First-principles data

## H on O's site in a stack of amorphous HfO2 between TiN(001) electrodes with 5.2 more O per nm², 2.6 Å from the electrode's outer plane at interface 1, at a site bonded to 1 Hf + 1 Ti, 8.6×10¹³ per cm²
r2SCAN meta-GGA results
remark: one site in one model; the defect moves or rebonds away from this site; not checked against measurements
formation energy at the Fermi energy of the electrode, using H<sub>2</sub> and O<sub>2</sub> molecules as chemical potential references: 3.39 eV

## gas-phase dissociative electron attachment e⁻ + TeCl(OMe) → Te(OMe)⁻ + Cl
PBE0-D3(BJ)//ωB97X-D3(BJ) results
remark: not checked against measurements
reaction threshold energy from thermochemistry at 0 K: 0.93 eV

## Zr single atom + V_S(top) + V_S(bottom), same column, in free-standing 1H-NbS<sub>2</sub> monolayer
r2SCAN+rVV10 on rev-vdW-DF2 geometries results
remark: this method missed its lab check; noisy, as this method makes the sheet falsely magnetic; a lower state that displaces an atom of the sheet isn't counted
−ΔE<sub>ads</sub> at the most stable site, relative to the free atom: 7.09 eV
lowest-energy-site energy with respect to an adatom on the pristine monolayer: 0.19 eV

## Sc-doped wurtzite GaN with Sc on 41.7% of cation sites, stress-free, one quasi-random Ga28Sc20N48 cell
r2SCAN meta-GGA results
remark: not checked against measurements
longitudinal acoustic velocity along c (open circuit): 6.93 km/s

## reaction Mo((CH3)3CN)(N(CH3)2)* → Mo(N(CH3)2)* + (CH3)3CN* on Mo/N-terminated β-Mo2N(001)
rev-vdW-DF2 results
remark: a much lower path may exist; an earlier saddle may be higher
Mo–C distance in the transition state, breaking bond: 2.99 angstrom
imaginary frequency of the transition state (magnitude, rigid slab): 72 1/cm
net QTAIM charge on the adsorbate in the transition state: -0.81 e
ΔZPE‡ (forward): -0.07 eV

## gas-phase dissociative ionization e⁻ + Ru(allyl)I → RuI⁺ + allyl + 2 e⁻
B2GP-PLYP-D3(BJ)//ωB97X-D3(BJ) results
remark: not checked against measurements
reaction threshold energy from thermochemistry at 0 K: 11.06 eV

## cubic Si [Fd-3m], gallium on a silicon site at a coherent twin boundary (CTB) on (111), charge 0, with its carrier, as in a heavily doped crystal, relative to its site in the bulk
r2SCAN (VASP) results
remark: not checked against measurements
relative energy of the site with local hexagonal stacking at a distance of 1.2 Å from the middle of the fault: -0.061 eV
E<sub>seg</sub> (cubic stacking, 2.0 Å from the fault midplane): -0.041 eV
E<sub>seg</sub> (cubic stacking, 4.3 Å from the fault midplane): -0.014 eV
E<sub>seg</sub> (cubic stacking, 5.1 Å from the fault midplane): -0.010 eV
E<sub>seg</sub> (cubic stacking, 7.5 Å from the fault midplane): -0.001 eV

## gaseous AsCl2(NEt2)⁺, doublet, cation of: dichloro(diethylamino)arsine
ωB97X-D3(BJ) results
remark: the ion is at best metastable
ZPVE: 3.882 eV

## gas-phase NH₃ activation by IrCl₃ through oxidative addition to yield IrH(NH₂)Cl₃
transition-state theory with Eckart tunneling on PBE0-D3(BJ)//ωB97X-D3(BJ) results
remark: the same calculation in ωB97M-V missed its lab check on rates; needs a change of spin, so may be far slower; may be far slower at low pressure; the pair may be trapped as a complex; strong spin-orbit coupling is left out
log10 of the high-pressure-limit rate constant (cm³ molecule⁻¹ s⁻¹) for the triplet pathway at 100 °C: -11.7
log10 of the high-pressure-limit rate constant (cm³ molecule⁻¹ s⁻¹) for the triplet pathway at 200 °C: -12.1
log10 of the high-pressure-limit rate constant (cm³ molecule⁻¹ s⁻¹) for the triplet pathway at 300 °C: -12.3
log10 of the high-pressure-limit rate constant (cm³ molecule⁻¹ s⁻¹) for the triplet pathway at 400 °C: -12.4

## [Hf(C<sub>3</sub>H<sub>2</sub>O<sub>4</sub>)(OH)<sub>2</sub>(H<sub>2</sub>O)<sub>3</sub>] in water, distorted pentagonal bipyramidal, singlet, ligand bound by 2 carboxyl O; ligand, in any protonation state: malonate
B3LYP-D4/C-PCM with no outer waters results
minimum Hf–O_carboxyl bond distance: 2.145 angstrom
largest distance from Hf to a coordinated carboxyl O atom: 2.152 angstrom
shortest distance from Hf to a coordinated hydroxide oxygen: 1.999 angstrom
maximum Hf–O bond length to a hydroxide ligand: 2.046 angstrom
shortest Hf–OH2 bond length: 2.295 angstrom
longest Hf–OH2 bond length: 2.343 angstrom

## gas-phase reaction SbMe2(hmds) → SbMe2 + hmds, hmds: bis(trimethylsilyl)amido
r2SCAN-D4//PBE0-D3(BJ) results
remark: not checked against measurements
enthalpy of bond dissociation at 298 K: 258.9 kJ/mol

## initially bare Ge(100), with buckled dimers (p(2×2)), after adsorbing 1.6 HCl per nm², 1.28 nm² cell
r2SCAN+rVV10 results
remark: from a provisional projection
ICOHP_avg,before of retained Ge–Ge back bonds for surface Ge that ends up bonded to 1 added Cl: -4.59 eV
post-modification mean ICOHP of surviving Ge-Ge back bonds at surface Ge bonded to 1 added Cl: -5.00 eV

## orthorhombic HfO<sub>2</sub> [Pca2<sub>1</sub>], Ti<sub>Hf</sub>
r2SCAN with HSE06 band edges results
remark: this method missed its lab check on levels
0–0 transition energy for hole capture starting from charge state -1: 3.95 eV
relaxation energy for hole capture in charge state -1: 0.93 eV
average vibrational quantum for hole capture by a center of charge -1: 70 meV
lower bound on the HR factor for hole capture at charge -1: 13.3
ΔE<sub>b</sub> (classical, nonradiative hole capture, q = -1): 2.47 eV
PL band width W(300 K) for hole capture by the -1 state: 0.64 eV

## vacancy-compensated Gd-doped Pca2₁ ZrO<sub>2</sub>, Gd on 6.25% of cation sites and vacancies on 1.56% of O sites, (111) film at -2% biaxial strain, one quasi-random Zr30Gd2O63 cell, uniform polarization reversal with oxygen crossing the cation planes, through Pbcm
r2SCAN+rVV10 results
remark: the polar phase is strongly distorted; 4f levels left out
V/N<sub>cation</sub> at the transition state: 32.89 Å3
computed band gap (at the transition state): 3.43 eV

## aqueous conversion of [Hg(C2O4)(H2O)3] (distorted square pyramidal, singlet, ligand bound by 2 carboxyl O) to [Hg(C2HO4)(OH)] (linear, singlet, ligand bound by 1 carboxyl O, protonated at carboxyl O), balanced by liquid water; ligand, in any protonation state: oxalate
LC-ωPBE-D3(BJ)/SMD//B3LYP-D4 with no outer waters results
remark: not checked against measurements
ΔG° at 25 °C: -13.5 kJ/mol

## monoclinic NiBi<sub>2</sub> [C2/m], r2SCAN structure, axes b < c < a
r2SCAN + SOC + Boltzmann transport with a constant mean free path results
remark: not checked against measurements
orbital MR (B ⊥ I, Bλ = 100 T nm, three-axis average): 1.7 %
orbital MR (B ⊥ I, Bλ = 1000 T nm, three-axis average): 49 %
orbital contribution to the longitudinal magnetoresistance at Bλ = 100 T nm, averaged over x, y and z: 0.80 %
orbital contribution to the longitudinal magnetoresistance at Bλ = 1000 T nm, averaged over x, y and z: 25 %

## Be-doped wurtzite ZnO with Be on 25% of cation sites, (0001) film at +3% biaxial strain, one quasi-random Zn36Be12O48 cell
DFT (PBEsol) results
remark: the same calculation in r2SCAN+rVV10 missed its lab check
high-frequency dielectric constant perpendicular to the c axis: 4.38
optical dielectric constant along the c-axis: 4.43

## Cu single atom + V_S(top) + V_S(bottom), same column, in free-standing 1H-WS<sub>2</sub> monolayer
HSE06+rVV10 on r2SCAN+rVV10 geometries results
remark: not checked against measurements
barrier to cross the sheet from its landing position: 3.96 eV

## alpha-Al2O3 [R-3c], Si on Al's site next to a vacancy of Al, charge -1, spin 1/2, about C1 symmetry, nucleus: O with 4 Al at 1.86 to 2.01 Å, 2.5 Å from the atom with the most spin
r2SCAN on HSE06 geometries results
remark: in a test radical the isotropic part was over 25% off the all-electron value
¹⁷O isotropic hyperfine coupling constant: -20.3 MHz
¹⁷O axial hyperfine parameter b with A∥ = a + 2b: -20.6 MHz

## non-crystalline Ga<sub>2</sub>O<sub>3</sub>, O atom (bonded to 3 Ga; 3.86 Å from the defect) at an O vacancy holding two H (charge +2; as one H on metal and a hydroxyl; the missing O was bonded to 3 Ga; nearest metals Ga at 1.8 Å, Ga at 1.9 Å, Ga at 2.2 Å, Ga at 2.8 Å and Ga at 2.9 Å)
r2SCAN meta-GGA results
remark: not checked against measurements; a learned potential made the glass; without the cell's charged background, about 0.2 eV higher per unit of positive charge; with the core hole its sign may differ
initial-state ΔBE(O 1s) vs. the O mean in the defect-free film: -0.40 eV
initial-state O 1s core-level binding energy shift relative to the same atom in the defect-free structure: 0.04 eV

## AlN(10-10) with each surface Al terminated by one F and each surface N by one H, etch step *NH + HF(g) → F (on 1 Al) + *NH-H (HF splitting its H-F bond), 0.93 nm² cell
r2SCAN+rVV10 results
remark: the product has a lower form
Δμ<sub>⊥</sub> per cell (initial surface → adsorbed products, outward positive): -0.12 e Å

## bare W(110) slab, (tert-butylimido)tris(dimethylamido)tantalum adsorbed on a full inhibitor layer of (dimethylamino)trimethylsilane (bound by SiMe3(NMe2) → SiC5H14N* + ½ H2; 2.0 per nm²), less one molecule per cell,, 1.48 nm² cell, gas at 10 Pa
transition-state theory on optB88-vdW//r2SCAN+rVV10 results
remark: not checked against measurements; with estimated vibrations
log10 of the equilibrium fractional coverage of the molecular (non-dissociated) precursor state at 250 °C, ignoring its reactions: -1.7

## bare Cu(111) slab, reaction [C4H9S]* + Hf(NMe2)4 → NMe2* + [C4H9S]Hf(NMe2)3 (Hf(NMe2)4 = tetrakis(dimethylamido)hafnium) at a full inhibitor layer of butanethiol (bound by BuSH → C4H9S* + ½ H2; 6.1 per nm²), 1.48 nm² cell, gas at 10 Pa
transition-state theory on optB88-vdW//r2SCAN+rVV10 results
remark: not checked against measurements; a surface atom is drawn up, over an unknown barrier; an inhibitor lifts off the surface, over an unknown barrier; from a constrained structure, not a true saddle; includes a rearrangement of the surface; the top may be a constrained point on the way into the layer; with estimated vibrations
Arrhenius activation energy at 250 °C, relative to the adsorbed state: 2.75 eV
log k (base 10, k in s⁻¹) for the surface reaction from the adsorbed state at 250 °C: -16.6
log10 of the reactive sticking coefficient at 250 °C: -29.9

## B-N bond breaking by HF<sub>2</sub>⁻(aq) in SiBN modeled as a B(OH)<sub>2</sub>-NHSiH<sub>3</sub> cluster, 3 further explicit waters, etchant at 1 mol/L, associative path
ωB97M-V/SMD//B3LYP-D4 results
remark: this method missed its lab check
overall free-energy barrier ΔG‡ (25 °C, largest climb from the reactants or any earlier minimum): 67.0 kJ/mol
log10(k<sub>Eyring</sub>/s⁻¹) per bond at 25 °C with 1 mol/L etchant: 1.1
log_10 of the per-bond second-order Eyring rate constant (M⁻¹ s⁻¹) at 25 °C in the dilute limit: 1.1

## orthorhombic Ti<sub>3</sub>B<sub>4</sub> [Immm]
r2SCAN meta-GGA results
remark: not checked against measurements
EPC constant λ: 0.226
λ<sub>tr</sub> (∥ a): 0.265
b-axis transport EPC constant: 0.248
transport EPC constant λ<sub>tr</sub> (c axis): 0.231
ω<sub>log</sub>: 45.2 meV

## terbium-doped tetragonal Hf<sub>0.5</sub>Zr<sub>0.5</sub>O<sub>2</sub> (space group P42/nmc) with Tb on 12.5% of its cation sites and compensating vacancies on 3.12% of its O sites, stress-free, one quasi-random Hf14Zr14Tb4O62 cell
DFT-LDA results
remark: not checked against measurements; the tetragonal cell is distorted, and is tetragonal only on average; nearer to cubic than to tetragonal
one third of the trace of the optical dielectric tensor: 5.25

## N-Si2 dangling bond near the polar GaN/Si<sub>3</sub>N<sub>4</sub> interfaces, 1.8 Å into the amorphous Si3N4 from interface 2, the N face, (000-1), of GaN against Si3N4, total charge 0, reaction: among the atoms of N• + H2, a step that breaks N-H and N-H and forms N-H
LC-ωPBE results
remark: one path at one site in one model; an end point may not be fully relaxed; the products have a lower arrangement; not checked against measurements
energy of the final state with respect to the neutral dangling bond plus free H<sub>2</sub>: -0.03 eV

## reaction of adsorbed NH<sub>3</sub> with adsorbed Br to give adsorbed NH<sub>2</sub> and adsorbed HBr on Mo(110) pre-covered with 6.2 Br atoms per nm², 1.12 nm² cell
harmonic transition-state theory on RPBE//rev-vdW-DF2 results
remark: the barrier may be too high, as the path starts above the reactants' lowest state
lg(k<sub>f</sub>/s⁻¹) at 200 °C, site-normalised, unit coverages: -6.1
lg(k<sub>f</sub>/s⁻¹) at 300 °C, site-normalised, unit coverages: -2.7
lg(k<sub>f</sub>/s⁻¹) at 400 °C, site-normalised, unit coverages: -0.4
log10 of the reverse reaction rate per site in s⁻¹ at unit coverages and 300 °C: 10.5

## InGaZnO4 [P2/m], F on O's site next to Li on Zn's site, Ga and Zn ordered in rows, charge 0, on the O site with 1 Zn at 1.98 Å and 3 In at 2.15 to 2.17 Å, atom: O with 2 Ga at 1.87 Å, 1 Li at 1.97 Å and 1 Zn at 2.28 Å, 2.0 Å from the defect
HSE06 ΔSCF on r2SCAN geometries results
remark: such values missed their lab check
ΔE<sub>B</sub>(O 1s) relative to the same site in the perfect lattice: -0.50 eV
O 1s XPS chemical shift vs. the mean of all oxygen sites in the defect-free crystal: -0.23 eV

## gas-phase reaction CH3CHO → CH3CO + H
a collision-limit estimate on PBE0-D3(BJ) with Lindemann falloff results
remark: not checked against measurements
upper bound on the rate constant as log10(k/s⁻¹), 300 °C, 100 Pa N<sub>2</sub>: -16.7

## trivalent Si center back-bonded to two Si atoms and one O atom near the interface of Si(001)/SiO<sub>2</sub>/Al<sub>2</sub>O<sub>3</sub>, 0.6 Å into the Si from interface 1, the upper (001) face of Si against SiO2
HISS results
remark: one site in one model; shallow levels aren't counted
stable charge state q for E<sub>F</sub> = E<sub>V</sub> (Si): 1 e
q(E<sub>F</sub> = E<sub>C</sub>), Si: 0.00 e

## Mg solute atom at the Σ3 (112) symmetric tilt grain boundary about [1-10] in fcc Al, one solute atom per 0.78 nm²
r2SCAN meta-GGA results
remark: only its sign was checked against measurements
free-surface minus interface segregation energy per solute atom (Rice-Wang, negative = embrittling), with the most stable site on either fracture surface: -0.17 eV
areal change in separation energy caused by the solute, for the most favorable site on either fracture surface: -0.03 J/m^2